PdTa2S4Se2, sheet by DFT-LDA -> density of states within about 0.2 eV of the Fermi level 0.143 states/eV per atom